Calculated properties

Compound & Space group & Case & Functional & Theoretical band gap [eV] \\
\hline
monoclinic Hf$_{2}$Te & C2/m, No. 12 & (100) surface, 22.6 Å thick film & rev-vdW-DF2 & 0.00 \\
CaPd2In7 & I4/mmm & - & HSE06 hybrid DFT & 0.00 \\
YNi2Zn4 & I4/mmm & - & HISS & 0.00 \\
rhombohedral PdNi$_{3}$ & R$\bar{3}$m, No. 166 & - & HSE06 hybrid DFT & 0.00 \\